Simulation summary

When the (11-20) surface of NbSiC2 [R3m] (6.4 Å film) is calculated with DFT-LDA, the ionization potential is 4.42 eV.

When the (11-20) surface of Sn2GeSi [R3m] (6.4 Å film, hydrogen-capped) is calculated with HSE, the ionization potential is 5.07 eV.

We ran r2SCAN+D4 on a sheet of Bi3SbTe6 [Cm, no. 8] (2 layers thick) (remark: doubtful) and found that its ionization potential is 5.22 eV.

When the (10-10) surface of ZrSiC2 [P63mc] (5.7 Å film) is calculated with GGA-PBE, the ionization potential is 2.99 eV.